Simulation summary

Task: estimate the DFT-r2SCAN result for Pd3Pt2Al (Cmmm).
Answer: ε2 at 0.5 eV excluding the intraband (Drude) term 100, ε2 at 0.75 eV excluding the intraband (Drude) term 67, ε2 at 1 eV excluding the intraband (Drude) term 51, ε2 at 1.25 eV excluding the intraband (Drude) term 40, ε2 at 1.5 eV excluding the intraband (Drude) term 31 and ε2 at 2 eV excluding the intraband (Drude) term 20

Q: What does DFT-r2SCAN give for CaRuZn (Imma, orthorhombic)?
A: The ε2 at 3 eV excluding the intraband (Drude) term is 10 and the ε2 at 5 eV excluding the intraband (Drude) term is 4.2.

Q: What does DFT-r2SCAN give for La3Cu2Ag (P4/mmm, tetragonal)?
A: The ε2 at 3 eV excluding the intraband (Drude) term is 8.1 and the ε2 at 5 eV excluding the intraband (Drude) term is 6.7.

Q: What does DFT-r2SCAN give for IrPd2Pt9 (P4/mmm, tetragonal)?
A: The ε2 at 0.5 eV excluding the intraband (Drude) term is 198, the ε2 at 0.75 eV excluding the intraband (Drude) term is 86, the ε2 at 1 eV excluding the intraband (Drude) term is 55, the ε2 at 1.25 eV excluding the intraband (Drude) term is 40, the ε2 at 1.5 eV excluding the intraband (Drude) term is 32 and the ε2 at 2 eV excluding the intraband (Drude) term is 22.

Q: What does DFT-r2SCAN give for Pd9PtSb2 (P4/mmm, tetragonal)?
A: The ε2 at 0.5 eV excluding the intraband (Drude) term is 114, the ε2 at 0.75 eV excluding the intraband (Drude) term is 73, the ε2 at 1 eV excluding the intraband (Drude) term is 62, the ε2 at 1.25 eV excluding the intraband (Drude) term is 46, the ε2 at 1.5 eV excluding the intraband (Drude) term is 34 and the ε2 at 2 eV excluding the intraband (Drude) term is 24.

Task: estimate the DFT-r2SCAN result for BaGa3Ge (I4mm, tetragonal).
Answer: ε2 at 0.5 eV excluding the intraband (Drude) term 50, ε2 at 0.75 eV excluding the intraband (Drude) term 49, ε2 at 1 eV excluding the intraband (Drude) term 29, ε2 at 1.25 eV excluding the intraband (Drude) term 26, ε2 at 1.5 eV excluding the intraband (Drude) term 24 and ε2 at 2 eV excluding the intraband (Drude) term 28

Task: estimate the DFT-r2SCAN result for La5Cu2Au5 (C2/m, monoclinic).
Answer: ε2 at 0.5 eV excluding the intraband (Drude) term 103, ε2 at 0.75 eV excluding the intraband (Drude) term 58, ε2 at 1 eV excluding the intraband (Drude) term 42, ε2 at 1.25 eV excluding the intraband (Drude) term 30, ε2 at 1.5 eV excluding the intraband (Drude) term 22 and ε2 at 2 eV excluding the intraband (Drude) term 12

Task: estimate the DFT-r2SCAN result for La3Zn2In (Cmmm, orthorhombic).
Answer: ε2 at 0.5 eV excluding the intraband (Drude) term 41, ε2 at 0.75 eV excluding the intraband (Drude) term 28, ε2 at 1 eV excluding the intraband (Drude) term 39, ε2 at 1.25 eV excluding the intraband (Drude) term 35, ε2 at 1.5 eV excluding the intraband (Drude) term 29 and ε2 at 2 eV excluding the intraband (Drude) term 21